Calculated properties

| Crystal | Case | Functional | Remark | Result |
|---|---|---|---|---|
| CH3OH* dissociation into CH3* and OH* on Cl-precovered Mo(110) (5.3 Cl/nm²) | 1.12 nm² cell | RPBE//rev-vdW-DF2 | not checked against measurements; the layer rearranges into a higher form than its reference, and a lower one may exist | reaction energy at infinite separation of the adsorbed species -0.86 eV |
| the reaction Al(N(CH3)2)3* + NiCl2* → Al(N(CH3)2)3Cl* + NiCl* on Al-terminated NiAl(100) | - | rev-vdW-DF2 | this method puts whole depositions too far uphill | reaction energy at infinite separation of the adsorbed species 0.05 eV |
| surface dissociation step SiICH2CHCH2* + * → SiCH2CHCH2* + I* on Co/Si-terminated CoSi2(110) | - | r2SCAN+rVV10//rev-vdW-DF2 | not checked against measurements; the surface itself rearranges | reaction energy at infinite separation of the adsorbed species -0.33 eV |
| reaction Rh(MeCp)(chd)* + O* → Rh(cyclo[C(CH2)CHCHCHCH])(chd)* + OH* on Rh(100) | chd: 1,3-cyclohexadiene | r2SCAN+rVV10//rev-vdW-DF2 | this method puts whole depositions too far uphill; an adsorbed state has a lower form, perhaps behind a barrier; an adsorbate's ring lies on the surface, and has nearly left its metal | reaction energy at infinite separation of the adsorbed species -3.45 eV |
| As2Se3 (amorphous) | reaction As-As + HF → As-F + H-As of one molecule with one As-As bond, at one 2.52 Å bond picked as typical, with the attacked As bonded to 2 Se and 1 As, and the leaving As to 2 Se and 1 As at angles of 93° and 106° to the bond | r2SCAN on r2SCAN+rVV10 geometries | the same calculation in r2SCAN+rVV10 missed its lab check on reaction energies; a learned potential made the glass | net reaction energy E_rxn (reference: molecule in vacuum and empty glass matrix, negative values favorable) 0.70 eV |
| SiH3CH3* dissociation into SiH2CH3* and H* on the Si-terminated (112) surface of tetragonal MoSi2 with 5.6 preadsorbed I atoms per nm² | 1.24 nm² cell | RPBE//rev-vdW-DF2 | not checked against measurements; the surface itself rearranges; the layer rearranges into a higher form than its reference, and a lower one may exist; the search may have missed a lower arrangement of the layer | reaction energy at infinite separation of the adsorbed species 0.91 eV |
| formation of CHOH* and O* from HCOOH* on the Ru(0001) slab with Cp preadsorbed at a surface density of 1.9 nm⁻² | 1.59 nm² cell | optB88-vdW//rev-vdW-DF2 | not checked against measurements; an adsorbed state may be short-lived | reaction energy at infinite separation of the adsorbed species -0.54 eV |
| Si40C44H60 model of a-SiC:H at 42 at% H | reaction Si-CH3 + H2S → Si-SH + CH4 of one molecule with one Si-CH3 bond, at one 1.86 Å bond picked as typical, with the attacked Si bonded to 4 C, and the leaving C to 3 H and 1 Si at angles of 107°, 113° and 114° to the bond | PBE0-D3(BJ) on r2SCAN+rVV10 geometries | the same calculation in r2SCAN+rVV10 missed its lab check on reaction energies; the glass is a bond-switching model | energy change on reaction (starting from the free gas and the empty glass, by-product lost to the gas phase, negative if energetically favoured) -0.91 eV |
| (2×1)-reconstructed Si0.5Ge0.5(100) surface with each dimer atom capped by a single hydrogen atom | reaction Si-H* + SiH2(NEt2)2 → Si-SiH2(NEt2)* + HNEt2 (ligand exchange on a hydrogen-ended surface), 1.22 nm² cell | rev-vdW-DF2//r2SCAN+rVV10 | not checked against measurements; one random arrangement of the alloy; the by-product is still bonded | reaction energy to the adsorbed product state, referenced to the separated reactants, before desorption -0.04 eV; desorption energy of the volatile product 0.05 eV |
| hydroxylated monoclinic ZrO2 (-111) with a bridging OH density of 4.5 nm⁻² | reaction O-H* + O-Zr(NEt2)3* → (O)2Zr(NEt2)2* + HNEt2 (later ligand exchange; following O-H* + Zr(NEt2)4 → O-Zr(NEt2)3* + HNEt2; the grafted Zr is bonded to two O of the surface), 1.33 nm² cell | rev-vdW-DF2//r2SCAN+rVV10 | not checked against measurements; other bonds change too | energy of the separated products relative to the initial state 1.06 eV; energy of desorption of the volatile reaction product 0.47 eV |
| (2×1)-reconstructed Ge(100) surface with each dimer atom capped by a single H | etch step F2(g) → F (on a further Ge) + F (on the site's own Ge), with none of the surface's bonds parted, though Ge-Ge is stretched to 3.0 Å (the first reaction of F2 near the Ge-Ge back bond of (*Ge)2(*GeH)GeH), 1.28 nm² cell | HSE06-D3(BJ)//r2SCAN+rVV10 | not checked against measurements; its electronic state is in doubt | relative energy of the product (separated reactants = 0) -3.68 eV |
| GeO2 (amorphous) | reaction Ge-O + CH3OH → Ge-OCH3 + H-O of one molecule with one Ge-O bond, at one 1.76 Å bond picked as typical, with the attacked Ge bonded to 4 O, and the leaving O to 2 Ge at an angle of 116° to the bond | PBE0-D3(BJ) on r2SCAN+rVV10 geometries | the same calculation in r2SCAN+rVV10 missed its lab check on reaction energies; a learned potential made the glass | net reaction energy E_rxn (reference: molecule in vacuum and empty glass matrix, negative values favorable) 0.42 eV |